First-principles data

Q: What does r²SCAN+rVV10 give for C6H12CuN2O4 (P21/c)?
A: The minimum N–H interatomic distance is 1.03 angstrom, the minimum H–C interatomic distance is 1.09 angstrom, the minimum C–O interatomic distance is 1.24 angstrom and the minimum Cu–O interatomic distance is 1.97 angstrom.

Q: What does DFT (r2SCAN) give for orthorhombic Sr₃B₂N₄ (Immm, orthorhombic)?
A: The minimum B–N interatomic distance is 1.34 angstrom, the minimum Sr–N interatomic distance is 2.65 angstrom and the minimum Sr–B interatomic distance is 2.68 angstrom.

Task: estimate the r²SCAN+rVV10 result for Rb4VTe4 (P42/nmc).
Answer: minimum V–Te interatomic distance 2.57 angstrom and minimum Rb–Te interatomic distance 3.69 angstrom

Task: estimate the DFT (r2SCAN) result for monoclinic RhTl₂Rb₂O₆ (C2/m, monoclinic).
Answer: minimum Rh–O interatomic distance 2.00 angstrom, minimum Tl–O interatomic distance 2.31 angstrom and minimum Rb–O interatomic distance 2.81 angstrom